HSE06 ΔSCF on r2SCAN geometries predicts that an O atom (of a hydroxyl; neighbours Zn at 2.01 Å (which has 4 O), Zn at 2.12 Å (4 O), In at 2.14 Å (5 O); H at 1.011 Å; 1.01 Å from the defect) at interstitial H (charge +1; as a hydroxyl; nearest metals Zn at 2.3 Å, Zn at 2.4 Å, Zn at 2.4 Å, In at 2.5 Å and Zn at 2.6 Å) in amorphous In-Ga-Zn-O (In:Ga:Zn = 1:1:4) (remark: a learned potential made the glass; includes a lasting rearrangement of the glass; without the cell's charged background, about 0.2 eV higher per unit of positive charge) has an O 1s XPS binding energy shift vs. the mean over O atoms in the defect-free film of 1.48 eV.